DFT results

We ran DD-PBE0 on HSE06 geometries on a Si dopant on a Hf site complexed with interstitial O (Si_Hf–O_i) in ordered Hf0.5Zr0.5O2 (Pc) (ferroelectric orthorhombic phase with alternating (001) planes of Hf and Zr, q = +1, S = 1/2, near-C1 symmetry) (remark: this charge is never the stable one) and found that its summed spin population Σρ(Hf) is 0.01 electrons, its summed spin population Σρ(O) is 1.00 electrons, its summed spin population Σρ(Si) is -0.01 electrons and its summed spin population Σρ(Zr) is 0.00 electrons.
We ran r2SCAN on a C dopant on a Si site complexed with a F dopant on an O site (C_Si–F_O) in alpha-quartz SiO2 (P3221) (total magnetic moment 1 μB for q = 0 and 0 μB for q = -1, metastable configuration at q = -1) (remark: it has rearranged away from the named sites; from an extrapolated curve; such barriers missed their lab check, and real ones can be far lower) and found that its ΔEb for hole capture, q = -1 (classical, from potential energy curves along the configuration coordinate) is 2.06 eV.
We ran r2SCAN on an O atom (bonded to 3 In; to 4 In without the defect; 3.65 Å from the defect) at an O vacancy (charge 0; the missing O was bonded to 4 In; nearest metals In at 2.0 Å, In at 2.1 Å, In at 2.3 Å, In at 2.8 Å and In at 3.4 Å) in amorphous In2O3 (remark: not checked against measurements; a learned potential made the glass; the structure isn't a minimum in HSE06; it may ionize in a larger cell; with the core hole its sign may differ) and found that its O 1s binding energy shift in the initial-state approximation, relative to the O mean in the pristine film is -0.28 eV and its initial-state O 1s core-level binding energy shift relative to the same atom in the defect-free structure is 0.00 eV.
We ran optB88-vdW//rev-vdW-DF2 on the reaction H2* → 2 H* on Rh(100) (remark: the same calculation in rev-vdW-DF2 missed its lab check; it probably has a faster way to split; no saddle was found on the path) and found that its E_max(proposed path) − E(adsorbed reactant) is 0.01 eV and its Ea,app along the proposed path (gas-phase reactant as reference) is -0.06 eV.
When one impact of a neutral 25 eV Ar atom on hydroxylated monoclinic HfO2(001), with 7.6 bridging OH per nm², after adding 7.6 HF per nm² (incident along the normal, aimed at a point 0.1 Å from the highest Hf atom, on a line that passes 0.70 Å from F at the top and 1.99 Å from H at the top, slab at 0 K) is calculated with r²SCAN molecular dynamics (remark: the total energy wasn't well conserved; one trajectory, not a mean), the peak recoil kinetic energy of any single O atom in the slab is 2.45 eV, the peak recoil kinetic energy of any single Hf atom in the slab is 1.23 eV, the peak recoil kinetic energy of any single H atom in the slab is 0.84 eV and the peak recoil kinetic energy of any single F atom in the slab is 10.58 eV.
When the F-43m phase of BAs with Se-for-As substitution at 3.12% of the As positions (doping level 1.1×10²¹ cm⁻³) (periodic dopants in charge state q = 0, undoped lattice parameters from r2SCAN, w/o SOC) is calculated with LAK on r²SCAN geometries (remark: the same calculation in HSE06 missed its lab check), the calculated change in Eg with doping (host-like valence edge to host-like conduction edge) is -0.028 eV.
When a F dopant on an O site complexed with an O vacancy (F_O–V_O) in sapphire (Al2O3) (total magnetic moment 0 μB for q = +3 and 1 μB for q = +2, metastable configuration at q = +3) is calculated with r2SCAN (remark: the pair isn't bound at some charges; such energies were too low in their lab check), the vertical emission energy for radiative electron capture at charge state +3 is 3.41 eV, the vertical electron photoionization energy of the defect in charge state +2 is 6.50 eV, the vertical emission energy for radiative hole capture at charge state +2 is 0.65 eV and the vertical optical ionization energy, hole to the valence band, initial charge state +3 is 3.74 eV.
When an Al atom (bonded to 3 O at 1.74 to 1.89 Å and 1 Al at 2.67 Å; 1.4 Å from the defect's centre; at the interface) at an O vacancy (charge 0; 0.5 Å into the amorphous Al2O3 from the interface) in a stack of all-amorphous Al2O3-on-SiO2 stack is calculated with HSE06 ΔSCF (remark: atoms' shifts narrowly missed their lab check; one small model of the interface; the frozen core made Al's shifts 12% off in test molecules), the Al 2p BE shift (reference: mean peak position inside the amorphous Al2O3, defect absent) is -0.52 eV.
We ran r²SCAN+rVV10 + harmonic transition-state theory on rescaled r²SCAN geometries and vibrations on interstitial He diffusion in cubic RuSi (Pm-3m) (remark: not checked against measurements; the barrier differs much at the rougher settings that chose the path; most of the impurity would be trapped at vacancies, so a measured diffusivity would be lower) and found that its log₁₀ D (D in m²/s) at 100 °C is -14.7, its log₁₀ D (D in m²/s) at 400 °C is -11.0, its log₁₀ D (D in m²/s) at 800 °C is -9.3, its diffusion activation energy Q (from the slope of the Arrhenius plot at 400 °C) is 0.61 eV and its log₁₀[D₀/(m² s⁻¹)] at 400 °C is -6.4.
When the reaction Ru(PF3)5* → Ru(PF3)4* + PF3* on Ru(0001) precovered with 7.5 H per nm² (1.59 nm² cell) is calculated with r²SCAN+rVV10//rev-vdW-DF2 (remark: the same calculation in rev-vdW-DF2 missed its lab check on clean surfaces' barriers; the barrier may be too high, as the path starts above the reactants' lowest state; no saddle was found on the path), the E_max(proposed path) − E(adsorbed reactant) is 0.92 eV and the Ea,app along the proposed path (gas-phase reactant as reference) is 0.10 eV.
When Hg on Ti's site in rutile TiO2 (P42/mnm) (net spin 0 μB at charge 0 and 1 μB at charge -1, in a metastable form at charge 0) is calculated with r²SCAN + one-dimensional multiphonon theory with HSE06 coupling (remark: one charge is never the lowest (negative U); depends on the cell's size; the host also self-traps holes; other routes probably dominate; such values missed their lab check badly, and real capture can be far faster), the hole-capture cross section of the -1 charge state at 300 K, direct multiphonon process is 1.7e-19 cm².
When F out-diffusion at the Al/Co-terminated CoAl(110) surface (the most weakly bound atom of an adsorbed layer of 10.3 F atoms/nm² (7 per cell), with the others left on the surface, from its most stable site 2.15 to 4.3 Å deep to that on the surface) is calculated with RPBE on rescaled rev-vdW-DF2 geometries (remark: not checked against measurements; the saddle leads to a state with another adatom moved; not the effective barrier, as the route passes a lower minimum that would trap the atom), the transition-state energy relative to the initial state, excluding zero-point energy is 0.04 eV.
We ran HSE06 on r²SCAN geometries on an O atom (bonded to 1 In, 1 Ga and 1 Zn; 2.64 Å from the defect) at an O vacancy (charge 0; the missing O was bonded to 1 In and 2 Ga; nearest metals In at 1.5 Å, Ga at 1.6 Å, Ga at 2.4 Å, Zn at 2.7 Å and In at 3.4 Å) in amorphous indium gallium zinc oxide with an atomic ratio of In:Ga:Zn = 3:1:1 (remark: such values missed their lab check; a learned potential made the glass; the sign means little, as η is near 1) and found that its NQCC C_Q for ¹⁷O is -3.82 MHz.
When a Zn atom (bonded to 4 O; 3.80 Å from the defect) at an O vacancy (charge 0; the missing O was bonded to 1 Ga and 2 Zn; nearest metals Zn at 1.3 Å, Ga at 1.6 Å, Zn at 1.7 Å, Zn at 3.4 Å and Ga at 3.5 Å) in Ga-Zn-O in the amorphous phase (Ga:Zn at. ratio 1:2) is calculated with HSE06 on r²SCAN geometries (remark: such values missed their lab check; a learned potential made the glass), the ⁶⁷Zn quadrupolar coupling constant C_Q is 24.0 MHz.
We ran HSE06 ΔSCF on r²SCAN+rVV10 geometries on an N atom (in C6H19N3OTa; bonded to 2 C and Ta; one of 2 alike) of the adsorbed product of the step O-Ta(NMe2)4* + H2O → O-Ta(NMe2)3(OH)* + HNMe2 (earlier: Ta(NMe2)5 binds at O-H and loses NMe2 as HNMe2) on amorphous InGaZnO4 with a surface OH density of 6.9 nm⁻² (θ = 0.86 nm⁻²) (remark: not checked against measurements; one small patch, and a learned potential made the glass; the surface is metastable, as it has a lower form; the product may have lower forms) and found that its shift of the N 1s binding energy relative to N bonded to 2 C and Ta in gaseous Ta(NMe2)5, mean over 5 alike atoms is -0.17 eV.
We ran HSE06-D3(BJ)//r²SCAN+rVV10 on the etch step (*Ge)2(*GeBr)GeBr + HF(g) → (*Ge)2(*GeBr)GeF + HBr(g) (HF replacing Br) on germanium (100) surface in the 2×1 reconstruction with one bromine atom at each end of every dimer (supercell cross-section 1.28 nm²) (remark: its k-points omit Γ, so the gap may be too wide) and found that its vacuum-aligned lowest unoccupied level of the product slab, free of gaseous products is -4.75 eV.
When an O atom (bonded to 1 In and 3 Zn; to 2 In and 2 Zn without the defect; 1.88 Å from the defect) at an O vacancy holding one H (charge +1; as H on metal; the missing O was bonded to 3 In and 2 Zn; nearest metals Zn at 1.9 Å, In at 2.1 Å, In at 2.5 Å, In at 2.7 Å and Zn at 2.7 Å) in In-Zn-O in the amorphous phase (In:Zn at. ratio 1:2) is calculated with HSE06 on r²SCAN geometries (remark: such values missed their lab check; a learned potential made the glass), the NQCC C_Q for ¹⁷O is 2.92 MHz.
When one chlorine atom introduced into the amorphous Ru70Ta30 structure (in one cell, at the highest saddle of the easiest endless path, with nearby atoms Ru 2.22, Ta 2.30, Ta 2.42, Ru 2.44, Ru 2.61, Ta 2.77, Ta 2.79 Å away, without zero-point energy) is calculated with PBEsol on rescaled r²SCAN geometries (remark: not checked against measurements; a most stable site has a host atom moved to another place, and a lower one may have been missed; for H in metallic glasses such barriers are mostly above the measured ones; a learned potential made the glass), the Ea for diffusion is 1.66 eV.
When a surface Sn atom (bonded to 5 O, and to O of the adsorbate; 1.9 Å below the adsorbate-free surface's top heavy atom) beside the adsorbed product of the step OH* + HCOOH → O2CH* + H2O on rutile SnO2(110) hydroxylated to 4.7 terminal OH and 4.7 bridging OH per nm² (θ = 0.78 nm⁻²) is calculated with HSE06 ΔSCF on r²SCAN+rVV10 geometries (remark: its lab check passed, but had no case like this; its calibration, in a metal, may not carry over; the product may have lower forms), the BE(Sn 3d5/2) relative to E_vac of the surface prior to adsorption (single-line experimental calibration) is 492.56 eV.
We ran LAK on r²SCAN geometries on a hydroxyl's H at interstitial H (charge +1) in amorphous indium gallium zinc oxide with an atomic ratio of In:Ga:Zn = 4:1:1 (remark: such values missed their lab check, which had only other elements; a learned potential made the glass; some sites aren't minima in HSE06; some sites include a lasting rearrangement of the glass) and found that its arithmetic mean of the ²H C_Q magnitudes at 30 sites is 0.230 MHz, its ²H nuclear quadrupole coupling constant C_Q (absolute value, minimum over 30 sites) is 0.133 MHz, its ²H quadrupole coupling e²qQ/h (C_Q), largest magnitude among 30 sites is 0.311 MHz, its 1σ scatter of absolute ²H C_Q values over 30 sites is 0.048 MHz, its mean absolute value of C_Q(H-2) over the 4 sites where its O neighbour is bonded to 2 In is 0.227 MHz and its site-averaged ²H NMR quadrupolar coupling magnitude C_Q (4 sites whose oxygen is bonded to 2 indium and 1 gallium neighbours) is 0.234 MHz.
We ran rev-vdW-DF2 on Si2H6(ads) → SiH3SiH2(ads) + H(ads) on Me-amd-precovered (1.9 nm⁻²) Ni/Si-terminated NiSi(111) (1.54 nm² cell, Me-amd: N,N'-dimethylacetamidinate) (remark: this method missed its lab check on clean surfaces' barriers; an adsorbed state may be short-lived; the layer rearranges into a higher form than its reference, and a lower one may exist; the search may have missed a lower arrangement of the layer; getting through the layer probably has a higher barrier) and found that its forward barrier Ea,fwd, referenced to the adsorbed reactant is 0.21 eV.
When the reaction 1/2 H2(g) → H(surface) on initially bare Mo(100), after adsorbing 7.6 H per nm² (0.79 nm² cell) is calculated with r²SCAN+rVV10 (remark: this method missed its lab check; r2SCAN+rVV10's magnetism here may be an artefact), the ΔEr averaged over coverage from 0 to this value is -0.72 eV and the interval-averaged reaction energy (coverage from 5.1/nm² to the current coverage) is -0.67 eV.
When a ligand-exchange intermediate for IrCl(CO)3(g) + SiH2Cl2(g) → IrH(CO)3(g) + SiHCl3(g) (spin singlet, Ir-Cl retained and Ir-H formed, other reacting bonds absent) is calculated with ωB97M-V//ωB97X-D3(BJ) (remark: not checked against measurements), the enthalpy minus the summed enthalpies of the isolated reactants, all at 298 K is -73.0 kJ mol⁻¹.
When a P dopant on a Si site complexed with a Si vacancy (P_Si–V_Si) in zircon (ZrSiO4) (lowest-energy structure taken separately for each charge) is calculated with DD-r²SCAN (remark: the supercell may bias an open shell's anisotropy; not checked against measurements), the minimum principal component of the elastic dipole tensor for q = 0 (positive = expansive) is 1.6 eV, the intermediate principal elastic dipole component, charge 0 (sign convention: positive = expansive) is 3.0 eV and the P1 in the 0 charge state (elastic dipole principal values ordered P1 ≥ P2 ≥ P3, positive for dilatation of the crystal) is 12.0 eV.